{"compound": "non-crystalline InGaZnO4 formed by cooling at 270 kelvin per picosecond", "system": "Zn atom (bonded to 3 O and 1 H; to 4 O without the defect; 1.66 Å from the defect) at an O vacancy holding one H (charge -1; as H on metal; the missing O was bonded to 1 In and 3 Zn; nearest metals In at 1.6 Å, In at 1.8 Å, Zn at 2.0 Å, Zn at 3.6 Å and In at 3.9 Å)", "method": "HSE06 on r2SCAN geometries", "remark": "such values missed their lab check; a learned potential made the glass; metals trap two of the electrons, and in HSE06 such forms are almost never as stable as charge +1; includes a lasting rearrangement of the glass", "⁶⁷Zn quadrupolar coupling constant C_Q [MHz]": 21.4}
{"compound": "amorphous In-Ga-Zn oxide (In:Ga:Zn = 2:1:3)", "system": "Zn atom (bonded to 5 O; 2.52 Å from the defect) at interstitial H (charge -1; as a hydroxyl; nearest metals Zn at 2.5 Å, Zn at 2.5 Å, Zn at 2.6 Å, In at 2.7 Å and In at 2.7 Å)", "method": "HSE06 on r2SCAN geometries", "remark": "such values missed their lab check; a learned potential made the glass; metals trap two of the electrons, and in HSE06 such forms are almost never as stable as charge +1; includes a lasting rearrangement of the glass", "⁶⁷Zn quadrupolar coupling constant C_Q [MHz]": 14.1}
{"compound": "amorphous InZnO_x (In/Zn = 1/3)", "system": "Zn atom (bonded to 4 O; 3.93 Å from the defect) at an O vacancy holding one H (charge +1; as H on metal; the missing O was bonded to 3 In and 1 Zn; nearest metals Zn at 2.0 Å, In at 2.1 Å, In at 2.2 Å, In at 2.7 Å and Zn at 2.8 Å)", "method": "r²SCAN", "remark": "such values missed their lab check; a learned potential made the glass", "⁶⁷Zn quadrupolar coupling constant C_Q [MHz]": -24.3, "asymmetry parameter η of the electric field gradient tensor": 0.55}
{"compound": "amorphous In-Ga-Zn-O (In:Ga:Zn = 1:1:4)", "system": "Zn atom (bonded to 4 O at 1.93 to 2.25 Å), defect-free, melt-quenched sample 2", "method": "r2SCAN with semicore states", "remark": "such values missed their lab check; a learned potential made the glass", "⁶⁷Zn quadrupolar coupling constant C_Q [MHz]": 28.2}